Computed values

compound  symmetry  system  functional  remark  result
L12 CoPt3  -  (111)-oriented surface, 4.4 Å thick film  GGA-PBEsol  -  average DOS within approximately ±0.2 eV of the Fermi level 1.427 states/eV per atom; spin polarisation of the electronic states near the Fermi level -44.11 %; largest atomic spin magnetic moment 2.118 μB
BaNi2SnSb  P4/nmm, no. 129  (100)-oriented surface, 4.5 Å thick film  r²SCAN  -  average DOS within approximately ±0.2 eV of the Fermi level 0.841 states/eV per atom
Fe2Pt2Ni5  -  (100)-oriented film, ~12 Å thick, indexed on the ordered crystal's axes  DFT-LDA  -  average DOS within approximately ±0.2 eV of the Fermi level 1.188 states/eV per atom; spin polarisation of the electronic states near the Fermi level -68.74 %; largest atomic spin magnetic moment 2.694 μB
Ca3Zn2Si4  C2/m, no. 12  (010)-oriented surface, 8.2 Å thick film  r²SCAN+rVV10  -  average DOS within approximately ±0.2 eV of the Fermi level 0.363 states/eV per atom
Fe3Ga2  R-3m, no. 166  -  GGA-PBEsol  -  average DOS within approximately ±0.2 eV of the Fermi level 0.662 states/eV per atom; spin polarisation of the electronic states near the Fermi level -38.42 %; Hill shear modulus 29.83 GPa; VRH Young's modulus 83.66 GPa; elastic modulus C11 274.2 GPa; elastic modulus C12 145.1 GPa
Ca2NiC2  P-3m1  (010) surface, 6.6 Å film  HSE  -  average DOS within approximately ±0.2 eV of the Fermi level 0.339 states/eV per atom
Co2Ni3  I4/mmm  (110) surface, 3.4 Å film  HSE  doubtful: the run may have ended in a false, metastable or unconverged electronic or spin state  average DOS within approximately ±0.2 eV of the Fermi level 0.252 states/eV per atom; spin polarisation of the electronic states near the Fermi level 10.51 %; largest atomic spin magnetic moment 2.216 μB
Ir5Rh  Amm2  (110) surface, 5.8 Å film  GAM  -  average DOS within approximately ±0.2 eV of the Fermi level 1.327 states/eV per atom
RhMn3Te8  R-3m, no. 166  isolated sheet, 1 ML  r²SCAN  -  average DOS within approximately ±0.2 eV of the Fermi level 0.295 states/eV per atom; largest atomic spin magnetic moment 3.530 μB
TmCo2Ge2  I4/mmm, no. 139  -  r²SCAN  -  average DOS within approximately ±0.2 eV of the Fermi level 0.976 states/eV per atom; spin polarisation of the electronic states near the Fermi level -53.99 %; largest atomic spin magnetic moment 1.588 μB
ScAlGe  Cmcm, no. 63  (100)-oriented surface, 5.9 Å thick film  r²SCAN  doubtful  average DOS within approximately ±0.2 eV of the Fermi level 0.523 states/eV per atom
Sc4RhPt2Zn  R-3m, no. 166  (10-10)-oriented surface, 5.3 Å thick film  GGA-PBEsol  -  average DOS within approximately ±0.2 eV of the Fermi level 0.826 states/eV per atom